DFT results

1. CrH2 (Fm-3m): PBEsol (remark: not the ground state) formation energy -0.03 eV atom⁻¹
2. rocksalt NbN: r²SCAN formation energy -1.16 eV atom⁻¹; vs observed: NbN (hexagonal): formation enthalpy -55.9 kcal/mol (298 K)
3. ordered Cd0.8Zn0.2Te (R3m): AM05 (remark: doubtful: it includes the strain energy of another functional's geometry) formation energy -0.39 eV atom⁻¹
4. Pr8CoGa3 (P63mc): PBE formation energy -0.32 eV atom⁻¹
5. ordered Cs0.5Na0.5PbCl3 (P4/mmm): PBE (remark: doubtful: it includes the strain energy of another functional's geometry) formation energy -1.41 eV atom⁻¹
6. Ca2ZrSnO6 (I4/m): r²SCAN formation energy -3.03 eV atom⁻¹
7. ordered NbS1.5Se0.5 (P-6m2), P-6m2 ordering, 15% unlike pairs: PBE (remark: doubtful: it includes the strain energy of another functional's geometry) formation energy -0.98 eV atom⁻¹
8. TiSn2PtS8 (P2/m): optB88-vdW (remark: doubtful: it includes the strain energy of another functional's geometry) formation energy -0.76 eV atom⁻¹
9. NaCl-type CdSe, rock-salt (B1) input geometry: revPBE+D3(BJ) formation energy -0.51 eV atom⁻¹; vs observed: CdSe (α, P63mc): formation enthalpy -142 kJ/mol, or -0.7359 eV/atom (298.15 K, third-law evaluation of vapour pressures, Knudsen torsion effusion)
10. bixbyite In2O3: r²SCAN (remark: doubtful: it includes the strain energy of another functional's geometry) formation energy -1.87 eV atom⁻¹; vs observed: formation enthalpy -927.4 kJ/mol (298 K)
11. CuInSi (I4mm): rev-vdW-DF2 formation energy 0.27 eV atom⁻¹
12. W4Re (R-3m): PET-OMat-S (machine-learned potential) formation energy 0.03 eV atom⁻¹